Simulation summary

Formula & Symmetry & Theory & Energy of formation [eV/atom] \\
\hline
Ta2Nb3W & Cm & DFT (PBEsol) & -0.02 \\